When a near-interface O vacancy with added NH, for a-Al$_{2}$O$_{3}$ on a-SiO$_{2}$ (1.2 angstroms inside the Al$_{2}$O$_{3}$ (amorphous) from interface 1) is calculated with DFT (r2SCAN) (remark: one site in one model; this method missed its lab check), the N–H bond length in charge state 0 is 1.018 Å, the ν̃_harm(N-H), charge state 0 is 3421 cm-1, the N-H stretch wavenumber with anharmonic correction, charge 0 is 3255 cm-1, the harmonic ω(N-D) at charge state 0 is 2500 cm-1 and the anharmonic fundamental N–²H stretch wavenumber, charge state 0 is 2411 cm-1.

When an As dangling bond (backed by two Ga and one Al) with added NH2 near the interface of Al2O3 on As-terminated GaAs(001) (in GaAs, 1.0 Å from the lower As-terminated GaAs(001)/Al$_{2}$O$_{3}$ interface (no. 2)) is calculated with DFT (r2SCAN) (remark: one site in one model; the passivant also bonds to other atoms; this method missed its lab check), the N–H bond length in charge state 0 is 1.018 Å, the ν̃_harm(N-H), charge state 0 is 3450 cm-1, the N-H stretch wavenumber with anharmonic correction, charge 0 is 3294 cm-1, the harmonic ω(N-D) at charge state 0 is 2521 cm-1 and the anharmonic fundamental N–²H stretch wavenumber, charge state 0 is 2438 cm-1.